{"compound": "Al1 F5 Mg1", "space_group": "C2/c", "method": "r²SCAN", "cell volume per atom [Å^3/atom]": 11.2}